Compound; Symmetry; Case; Functional; Remark; Result
β-SiC; -; Si self-interstitial (Siᵢ), N↑ − N↓ equivalent to 0 μB at q = +4 and 1 μB at q = +3; DFT-r2SCAN; "depends on the cell's size; such barriers missed their lab check, and real ones can be far lower"; "non-radiative electron-capture barrier by Marcus theory, starting from charge state +4 0.71 eV; classical barrier for hole capture at charge state +3 (configuration-coordinate diagram) 0.81 eV; hole capture barrier from Marcus theory (initial charge state +3) 1.37 eV"
AlN; -; Os atom occupying an Al lattice site (Os_Al), N↑ − N↓ equivalent to 1 μB at q = +2 and 0 μB at q = +1; DD-r2SCAN; such barriers missed their lab check, and real ones can be far lower; hole capture barrier from Marcus theory (initial charge state +1) 0.46 eV
cubic Y₂O₃; -; N atom occupying an O lattice site (N_O), N↑ − N↓ equivalent to 2 μB at q = +3 and 1 μB at q = +2; DFT-r2SCAN; "it has rearranged away from the named sites; one charge is never the lowest (negative U); the host also self-traps holes; from an extrapolated curve; such barriers missed their lab check, and real ones can be far lower"; hole capture barrier from Marcus theory (initial charge state +2) 0.10 eV
diamond cubic Si; Fd-3m; S on Si's site next to interstitial O, net spin 0 μB at charge +2 and 1 μB at charge +1; DFT-HSE06; "other motions may carry the capture; the carrier moves to other atoms on the way, and a lower barrier may exist; such barriers missed their lab check, and real ones can be far lower"; non-radiative electron-capture barrier by Marcus theory, starting from charge state +2 0.29 eV
ordered Hf₀.₅Zr₀.₅O₂; Pc; zirconium–oxygen divacancy (V_Zr–V_O), at an O site coordinated by 2 Hf and 2 Zr (mean distance 2.19 Å), magnetic moment 0 μB in charge state +2 and 1 μB in charge state +1, metastable configuration in charge state +1; HISS; "a lower electronic state was found; one vibration describes it poorly; the host also self-traps holes; from an extrapolated curve; such barriers missed their lab check, and real ones can be far lower"; hole capture barrier from Marcus theory (initial charge state +1) 0.29 eV
baddeleyite (ZrO₂); -; Zn atom occupying a Zr lattice site (Zn_Zr), N↑ − N↓ equivalent to 1 μB at q = -1 and 0 μB at q = -2; DFT-r2SCAN; "one charge is never the lowest (negative U); from an extrapolated curve; such barriers missed their lab check, and real ones can be far lower"; non-radiative electron-capture barrier by Marcus theory, starting from charge state -1 2.26 eV
rhombohedral LaAlO3; R-3c; vacancy of Al, net spin 2 μB at charge +1 and 1 μB at charge 0, in a metastable form at charge 0; DFT-HSE06; "the same atoms are lower as another defect; the carrier changes its orbital on the way; such barriers missed their lab check, and real ones can be far lower"; "non-radiative electron-capture barrier by Marcus theory, starting from charge state +1 2.37 eV; hole capture barrier from Marcus theory (initial charge state 0) 0.05 eV"
baddeleyite-type HfO₂; -; Li–Ti defect pair (Liᵢ–Ti_Hf), N↑ − N↓ equivalent to 0 μB at q = +1 and 1 μB at q = 0; DFT-HSE06; such barriers missed their lab check, and real ones can be far lower; non-radiative electron-capture barrier by Marcus theory, starting from charge state +1 0.39 eV